Within optB88-vdW//r2SCAN+rVV10, the reaction O-H* + GaCl3 → O-GaCl2* + HCl at a full inhibitor layer of (dimethylamino)trimethylsilane (bound by SiMe3(NMe2) + H* → SiC3H9* + C2H7N; 2.8 per nm²), less one molecule per cell, on amorphous SiO2 with 4.1 OH per nm² (1.45 nm² cell) (remark: not checked against measurements; one patch of a glass that a learned potential made; the slab has a lower form) is found to have a transition-state energy relative to the separated reactants of -0.22 eV, a transition-state energy relative to the adsorbed state of 0.83 eV, a ΔE<sub>TS</sub> = E<sub>TS</sub>(with inhibitor) − E<sub>TS</sub>(without inhibitor), best site on each surface of 0.23 eV, a reaction energy to the adsorbed products, relative to the separated reactants of -0.60 eV and a net reaction energy with reactants and products at infinite separation of -0.12 eV. Within ωB97M-V//r2SCAN+rVV10, tetrakis(ethylmethylamido)hafnium adsorbed on Si<sub>0.5</sub>Ge<sub>0.5</sub>(100)-(2×1) slab with one H adsorbed on each atom of the surface dimers (A = 1.22 nm² per cell) (remark: not checked against measurements; crowded by its periodic images; one random arrangement of the alloy) is found to have an energy of molecular adsorption, with negative values meaning bound of -1.01 eV.